Q: What does RPBE give for F substituting for W in an off-center position in cubic W [Im-3m] (remark: not checked against measurements)?
A: The formation energy above that of the most favorable F site is 0.00 eV.

Task: estimate the DFT (PBEsol) result for the band of the Si-Si stretch of Si bonded to two Cl and two Si (mixed with the symmetric Si-Cl stretch of Cl bonded to Si; the higher in wavenumber of 2 such; one mode per cell) at the reacting site after the step SiCl2(g) → SiCl2* (at the two atoms of one dimer (bare Si and bare Si)) on bare Si(001)-2×1 (2.4 nm² cell) (remark: not checked against measurements; the product may have lower forms).
Answer: infrared intensity per cell for polarization perpendicular to the surface 65 km/mol

Task: estimate the rev-vdW-DF2 result for AlH(CH<sub>3</sub>)(a) → AlH(a) + CH<sub>3</sub>(a) at the Al-terminated Al<sub>3</sub>Ti(110) surface (remark: this method missed its lab check; the saddle is mainly another motion than the bond's breaking).
Answer: E<sub>TS</sub> − E<sub>IS</sub>, with the adsorbed reactant as initial state 0.55 eV

Q: What does r²SCAN+rVV10 give for titanium-doped Hf<sub>0.5</sub>Zr<sub>0.5</sub>O<sub>2</sub>, monoclinic P21/c polymorph, 6.25% cation-site doping (clamped to the polar phase's (001) plane at -3% biaxial strain, in its own lowest orientation, one quasi-random Hf15Zr15Ti2O64 cell) (remark: not checked against measurements)?
A: The shortest pseudocubic lattice parameter is 4.868 angstrom, the second-longest pseudocubic lattice parameter is 5.086 angstrom and the longest pseudocubic lattice constant is 5.375 angstrom.

Q: What does r²SCAN on r²SCAN+rVV10 geometries give for one HCl molecule in phosphosilicate glass with one P to eight Si (modelled as Si32P4O74) (at one cell's lowest site, centred 3.22 Å from the nearest atom of the undisturbed glass, closest contact H to O 1.96 Å) (remark: not checked against measurements; the glass is a bond-switching model; for the intact gas, which may also react with the glass)?
A: The solution energy E<sub>sol</sub> (gas-phase reference, negative = bound) is -0.20 eV.

Task: estimate the ωB97M-V//ωB97X-D3(BJ) result for the reaction of Rh(CH<sub>2</sub>CHCH<sub>2</sub>)(CO)<sub>2</sub> with HCl to form RhCl(CO)<sub>2</sub> and CH<sub>3</sub>CHCH<sub>2</sub> in the gas phase (remark: this method missed its lab check on transition metals' reaction enthalpies).
Answer: H(products) − H(reactants) at 298 K 28.7 kJ mol⁻¹, reaction free energy ΔG at 100 °C and 1 bar 11.4 kJ mol⁻¹, reaction free energy ΔG at 200 °C and 1 bar 6.8 kJ mol⁻¹, reaction free energy ΔG at 300 °C and 1 bar 2.4 kJ mol⁻¹ and reaction free energy ΔG at 400 °C and 1 bar -1.8 kJ mol⁻¹

Task: estimate the ωB97M-V//ωB97X-D3(BJ) result for gaseous CoCl(OMe2) (name: chloro(dimethyl ether)cobalt) (remark: not checked against measurements).
Answer: AIE 7.20 eV

Q: What does ωB97M-V//ωB97X-D3(BJ) give for the gas-phase dissociative ionization e⁻ + cyclopentanone → C5H7O⁺ (SMILES O=C1[CH]CCC1) (rearranged) + H + 2 e⁻?
A: The thermodynamic threshold (T = 0 K) is 11.34 eV.

Q: What does transition-state theory on ωB97M-V//r²SCAN+rVV10 give for tetrakis(dimethylamido)hafnium adsorbed on a full inhibitor layer of methanesulfonic acid (bound by MeSO3H + NH2* → CH3SO3* + NH3; 3.4 per nm²), less one molecule per cell, on a-Si<sub>3</sub>N<sub>4</sub> surface bearing 4.3 NH<sub>2</sub> groups and 4.3 NH groups per nm² (1.16 nm² cell, gas at 10 Pa) (remark: not checked against measurements; one patch of a glass that a learned potential made; the slab has a lower form; with estimated vibrations)?
A: The common logarithm of the fraction of sites occupied by the intact molecule at equilibrium at 250 °C, disregarding reactions is -10.4.

Q: What does HSE06 on r²SCAN geometries give for an In atom (bonded to 6 O; 3.98 Å from the defect) at an O vacancy (charge +2; the missing O was bonded to 4 In; nearest metals In at 2.1 Å, In at 2.2 Å, In at 2.4 Å, In at 2.8 Å and In at 3.6 Å) in amorphous indium zinc oxide with an atomic In:Zn ratio of 5:1 (remark: such values missed their lab check, which had only other elements; a learned potential made the glass)?
A: The ¹¹⁵In NMR quadrupolar coupling parameter C_Q is -343 MHz.

Q: What does r²SCAN + spin-orbit coupling + Boltzmann transport with a constant mean free path give for orthorhombic Hf<sub>2</sub>Ni<sub>3</sub>Si<sub>4</sub> [Cmce] (r2SCAN structure, axes a < c < b) (remark: not checked against measurements)?
A: The three-axis-averaged transverse orbital Δρ/ρ(0) at Bℓ = 100 T nm (ℓ the mean free path) is 1.9 %, the three-axis-averaged transverse orbital Δρ/ρ(0) at Bℓ = 1000 T nm (ℓ the mean free path) is 50 %, the longitudinal Lorentz-force magnetoresistance Δρ/ρ<sub>0</sub> (three-axis mean, B × mean free path = 100 T nm) is 0.65 % and the longitudinal Lorentz-force magnetoresistance Δρ/ρ<sub>0</sub> (three-axis mean, B × mean free path = 1000 T nm) is 14 %.

Q: What does DD-RSH-CAM give for Rh at the Ta position in B-O<sub>5</sub>Ta<sub>2</sub> [C2/c]?
A: The shortest Rh–O separation, defect charge 0 is 1.76 angstrom, the distance of the Rh atom from the lattice site, charge 0 is 0.17 angstrom, the shortest Rh–O separation, defect charge -1 is 1.88 angstrom, the distance of the Rh atom from the lattice site, charge -1 is 0.17 angstrom, the shortest Rh–O separation, defect charge -2 is 1.94 angstrom and the distance of the Rh atom from the lattice site, charge -2 is 0.18 angstrom.

Q: What does ωB97M-V/SMD//B3LYP-D4 give for the first transition state in the aqueous cleavage of the Si-N bond of Si(NH2)3-NH2 (a cluster model of silicon nitride) by water (helped by acetic acid) (3 further explicit waters, etchant at 1 mol/L, associative path; at this point: Si-O forms)?
A: The Wiberg bond order between the central Si and the leaving N is 0.50, the IAO net charge q(Si) of the central atom is 1.73 e, the IAO atomic charge on the departing N atom is -0.78 e and the Wiberg index for the partially formed Si-O bond is 0.20.

Q: What does PBE0-D3(BJ)//ωB97X-D3(BJ) give for the gas-phase dissociative ionization e⁻ + SnH2(NMe3) → SnH2 + NMe3⁺ + 2 e⁻ (remark: not checked against measurements)?
A: The thermodynamic threshold (T = 0 K) is 8.60 eV.

Task: estimate the ωB97M-V//ωB97X-D3(BJ) result for the gas-phase ligand exchange Cu(iPr-amd) + BH3 → CuH + BH2N(C(CH3)(NCH(CH3)2))(CH(CH3)2) (iPr-amd: N,N'-diisopropylacetamidinate).
Answer: quantum tunnelling correction factor at 100 °C from the Eckart model for the highest transition state 1, quantum tunnelling correction factor at 200 °C from the Eckart model for the highest transition state 1, quantum tunnelling correction factor at 300 °C from the Eckart model for the highest transition state 1 and quantum tunnelling correction factor at 400 °C from the Eckart model for the highest transition state 1

Task: estimate the ωB97M-V//ωB97X-D3(BJ) result for the gas-phase dissociation InMe2(NEtMe)⁺ → InMe(NEtMe)⁺ + CH3 (remark: not checked against measurements).
Answer: D(0 K) 1.77 eV